First-principles data

Task: estimate the LAK result for tetragonal YIrCoSi2 (I-4m2, tetragonal).
Answer: volume 15.8 Å³/atom

Q: What does DFT-PBEsol give for SnGeSSe (R3m) (remark: doubtful: it relaxed to a cell whose proportions differ from the given one's by over 8%)?
A: The volume is 22.7 Å³/atom.

Q: What does DFT (r2SCAN) give for RbBiS2 (R3m)?
A: The volume is 29.0 Å³/atom.

Q: What does PET-OMAD-S (machine-learned potential) give for cubic HfZr3O (Pm-3m, cubic)?
A: The volume is 18.0 Å³/atom.

Q: What does DFT-PBEsol give for Fr2K2Br3Cl (Pm)?
A: The volume is 40.5 Å³/atom.

Q: What does PET-OMat-S (machine-learned potential) give for Zr2MoAu (Fm-3m) (+3% biaxial strain in the (001) plane)?
A: The volume is 19.7 Å³/atom.

Q: What does hybrid DFT (HSE06) give for orthorhombic Y3AgAu2Cu3In3 (Imm2, orthorhombic)?
A: The volume is 19.8 Å³/atom.

Task: estimate the r2SCAN+SOC result for VMo3N4 (P-3m1).
Answer: volume 9.7 Å³/atom

Task: estimate the DFT (r2SCAN) result for famatinite-type Cu3AsSe4 (-0.8% uniaxial strain parallel to [001]).
Answer: volume 21.4 Å³/atom

Q: What does DFT-PBEsol give for tetragonal GaAl2N3 (I-4m2, tetragonal) (-1.5% uniaxial strain parallel to [001])?
A: The volume is 10.7 Å³/atom.

Q: What does MACE-MPA-0 (machine-learned potential) give for cubic WMoCoAl (F-43m, cubic)?
A: The volume is 13.9 Å³/atom.

Q: What does DFT (LDA) give for tetragonal MoRu3Al2 (P4/mmm, tetragonal)?
A: The volume is 13.4 Å³/atom.

Q: What does DFT (r2SCAN) give for trigonal ordered AlP0.5As0.5 (P3m1, trigonal) (under an applied pressure of 1 GPa)?
A: The volume is 21.4 Å³/atom.

Q: What does N12 give for Sc3CoNiZn (I4/mmm)?
A: The volume is 16.0 Å³/atom.

Task: estimate the rSCAN result for HfRhP (F-43m).
Answer: volume 17.5 Å³/atom

Task: estimate the DFT-PBEsol result for tetragonal HfNbIr4Zn2 (P4/mmm, tetragonal).
Answer: volume 14.9 Å³/atom